Computed values

1. near-interface Si vacancy, HfO₂/SiO₂ on (001) Si₀.₇₅Ge₀.₂₅ strained to the Si lattice, depth 7.3 Å into Si₀.₇₅Ge₀.₂₅ from interface 4 (bottom Si₀.₇₅Ge₀.₂₅(001)/SiO₂ interface), bonded to 1 Ge and 3 Si: hybrid DFT (HSE06) (remark: one site in one model; a nearby site is lower; a lower state of another sort isn't counted; includes a wider rearrangement of the stack; not converged with the cell's size; this method missed its lab check; includes rebonding) vertical transition level relative to the valence band maximum of Si₀.₇₅Ge₀.₂₅, q = -1 → -2 0.82 eV, Franck-Condon relaxation energy in charge state -2 after the vertical transition from -1 0.28 eV, vertical transition level relative to the valence band maximum of Si₀.₇₅Ge₀.₂₅, q = -2 → -1 0.32 eV, Franck-Condon relaxation energy in charge state -1 after the vertical transition from -2 0.22 eV, 1D configuration coordinate offset ΔQ, charge states -1/-2 3.9 amu^½ Å
2. near-interface V_Ge in a SiO₂/Si₀.₇₅Ge₀.₂₅(001) stack (Si₀.₇₅Ge₀.₂₅ strained to the Si lattice), 4.7 angstroms inside the Si₀.₇₅Ge₀.₂₅ from interface 2, at a site with 1 Ge and 3 Si bonds: hybrid DFT (HSE06) (remark: one site in one model; the defect moves or rebonds away from this site; not converged with the cell's size; this method missed its lab check; includes rebonding) vertical transition level relative to the valence band maximum of Si₀.₇₅Ge₀.₂₅, q = -1 → -2 1.10 eV, Franck-Condon relaxation energy in charge state -2 after the vertical transition from -1 0.29 eV, vertical transition level relative to the valence band maximum of Si₀.₇₅Ge₀.₂₅, q = -2 → -1 0.55 eV, Franck-Condon relaxation energy in charge state -1 after the vertical transition from -2 0.26 eV, 1D configuration coordinate offset ΔQ, charge states -1/-2 3.9 amu^½ Å